DFT results

| compound | symmetry | theory | E_form [eV atom⁻¹] |
|---|---|---|---|
| Al₂N₄Sn₃ | P3m1 | r2SCAN+rVV10 | -0.69 |
| HfInTe₃ | C2/m | r2SCAN+rVV10 | -0.65 |